Simulation summary

Task: estimate the r2SCAN meta-GGA result for MnTb3B7 (space group Cmcm, #63).
Answer: elastic constant (C44) 152 GPa, elastic constant (C55) 165 GPa and elastic constant (C66) 155 GPa